Au_4 on NH-terminated TiN(111), NH filling every site of the next N layer, lowest-energy structure found, unreacted with the surface by PBEsol (remark: the same calculation in r2SCAN+rVV10 missed its lab check; a larger cell may hold a lower, longer shape; an idealized termination) => binding energy per atom against isolated adatoms (positive if bound) 0.57 eV, energy to detach one atom as an isolated adatom 0.71 eV, energy per atom relative to the bulk metal 1.44 eV, binding energy per atom against free atoms (positive if bound) 2.29 eV, energy to split into adsorbed clusters of 2 and 2 atoms 0.94 eV
amorphous indium-zinc oxide (1:1 In:Zn), O atom (bonded to 2 In and 2 Zn; 3.52 Å from the defect) at interstitial H (charge -1; as a hydroxyl; nearest metals Zn at 2.0 Å, In at 2.4 Å, In at 2.7 Å, In at 2.7 Å and In at 3.0 Å) by r2SCAN (remark: not checked against measurements; a learned potential made the glass; metals trap two of the electrons, and in HSE06 such forms are almost never as stable as charge +1; without the cell's charged background, about 0.2 eV higher per unit of positive charge; with the core hole its sign may differ) => initial-state O 1s binding-energy shift (relative to its element's mean in the defect-free film) 0.08 eV, initial-state O 1s binding-energy shift (relative to the same atom without the defect) -0.10 eV
non-crystalline InGaZnO₄, O atom (bonded to 1 In, 1 Ga and 2 Zn; 3.54 Å from the defect) at interstitial H (charge -1; as H on metal; nearest metals Ga at 1.6 Å, Zn at 1.8 Å, Zn at 2.9 Å, Zn at 3.2 Å and Zn at 3.3 Å) by LAK on r²SCAN geometries (remark: such values missed their lab check; a learned potential made the glass; the structure isn't a minimum in HSE06; usually not the lowest form at this charge) => quadrupole coupling C_Q of ¹⁷O 2.29 MHz
germanium in #227, [210] tensile deformation with full transverse and shear relaxation by RPBE => true tensile stress (at 15% tensile strain) 9.96 GPa, true tensile stress (at 17.5% tensile strain) 10.7 GPa, true tensile stress (at 20% tensile strain) 11.0 GPa, true tensile stress (at 22.5% tensile strain) 11.0 GPa, true tensile stress (at 25% tensile strain) 11.0 GPa, true tensile stress (at 26.2% tensile strain) 10.9 GPa
TaN(001)/m-HfO₂(001)/TaN(001) stack, added O atom (bonded to 5 Ta at 2.11 to 2.54 Å; in the electrode's outer plane) at O on N's site (in the electrode's outer plane) in a stack by PBEsol ΔSCF on r²SCAN geometries (remark: atoms' shifts narrowly missed their lab check; one small model of the interface; the stack has a lower, rebuilt form; the shift's zero is unsure by a few tenths of an eV) => core-level O 1s binding-energy shift (relative to the mean line 3 to 5.5 Å from the metal in the monoclinic HfO2(001) without the defect) 0.15 eV, initial-state part of the O 1s shift (relative to the mean line 3 to 5.5 Å from the metal in the monoclinic HfO2(001) without the defect) 0.84 eV, final-state (screening) part of the O 1s shift (relative to the mean line 3 to 5.5 Å from the metal in the monoclinic HfO2(001) without the defect) -0.69 eV
gaseous SiH(OSiH3), name: hydrido(siloxo)silicon by PBE0-D3(BJ)//ωB97X-D3(BJ) (remark: not checked against measurements) => vertical ionization energy 8.85 eV, adiabatic ionization energy 8.24 eV, vertical electron affinity 0.57 eV, adiabatic electron affinity 0.84 eV, anion vertical detachment energy 1.06 eV
AlCl₃ on GaN(101̄0) capped by one F per surface Ga and one H per surface N, coverage 1.01 per nm², reacted: split into AlFCl2 (with F from the surface, on F) and Cl (on Ga), 1 Al-Cl bond opened by ωB97M-V//r²SCAN+rVV10 (remark: not checked against measurements; counts from the monomer, though the vapour can be largely dimers; other products may be lower) => reactive adsorption energy from the gas (negative if exothermic) -2.41 eV
amorphous phase of In-Ga-Zn-O with 2:2:1 cation stoichiometry, O atom (bonded to 1 In and 2 Ga at 1.84 to 2.27 Å), defect-free, melt-quenched sample 6 by r2SCAN (remark: such values missed their lab check; a learned potential made the glass) => quadrupole coupling C_Q of ¹⁷O 5.32 MHz, field-gradient asymmetry η 0.62
an isolated pair of neutral Li and Ca atoms, lowest electronic state found, head-on collision, by centre-of-mass energy by scalar-relativistic LDA (remark: not checked against measurements) => distance of closest approach (at 1000 eV) 0.2476 Å, distance of closest approach (at 3000 eV) 0.1318 Å
gaseous AlMe3(CO)⁻, doublet, anion of: carbonyltrimethylaluminium by ωB97X-D3(BJ) => Hirshfeld charge on the Al atom 0.40 e, Hirshfeld charge on each methyl ligand -0.32 e, Hirshfeld charge on the carbonyl ligand -0.44 e, Hirshfeld spin population on the Al atom 0.12, Hirshfeld spin population on each methyl ligand 0.01, Hirshfeld spin population on the carbonyl ligand 0.84
MoOI₂(ads) → MoOI(ads) + I(ads) on the Mo(111) surface by harmonic transition-state theory on RPBE//rev-vdW-DF2 (remark: a bond is so stretched that an adsorbate may be little more than its pieces) => log10 of the forward rate constant in s⁻¹ (200 °C) 12.4, log10 of the forward rate constant in s⁻¹ (300 °C) 12.4, log10 of the forward rate constant in s⁻¹ (400 °C) 12.4
amorphous SiO2 with 4.1 OH per nm², Cl atom (in Cl3Ta; bonded to Ta; accepting an H bond from O; Cl-Ta 2.33 Å; one of 2 alike) of the adsorbed product of the step O-H* + O-TaCl4* → (O)2TaCl3* + HCl (earlier: TaCl5 binds at O-H and loses Cl as HCl), coverage 0.69 per nm² by r²SCAN+rVV10 (remark: one small patch, and a learned potential made the glass; the surface is metastable, as it has a lower form; the product may have lower forms) => hydrogen-bond length from H to its acceptor (accepted from O) 2.46 Å, height above the adsorbate-free surface's top heavy atom 1.7 Å